Simulation summary

According to DFT-r2SCAN, monoclinic In3Se2S2 (C2/m, no. 12) has a magnetic moment per atom of 0.0 μ_B/atom.